SnSi2 (P6/mmm) by optB86b-vdW -> density of states within about 0.2 eV of the Fermi level 0.577 states/eV per atom, mean Fermi velocity 10.47 10⁵ m/s, energy relative to the C2/m structure 105.0 meV/atom
TaNb9 (P4/mmm), +2% biaxial strain in the (001) plane by GGA-PBEsol (remark: doubtful) -> energy relative to the unstrained cell 8.852 meV/atom
Co3Pt5 (Cmmm), spin polarisation off by r²SCAN (remark: doubtful: the reference from which the result counts may be unsound) -> energy relative to the ferromagnetic start 812.2 meV per Co atom
La2MnZnAs2S2 (P-4m2), +0.5% biaxial strain in the (100) plane by GGA-PBEsol -> volume 22.1 Å³ per atom
ordered In0.25Sc0.25Al0.5N (P3m1) by GW (G₀W₀@HSE06) -> calculated smallest direct gap 3.049 eV
Cr3Pt12Al (P4/mmm) by HSE (remark: doubtful: it includes the strain energy of another functional's geometry) -> formation energy -0.47 eV per atom
ordered Hf0.5Ti0.5ZrO (Cm) by DFT-LDA -> density of states within about 0.4 eV of the Fermi level 0.405 states/eV per atom
La2InSi2 (C2/m), at the lattice parameters of La2CdSi2 by GGA-PBEsol -> calculated band gap 0.00 eV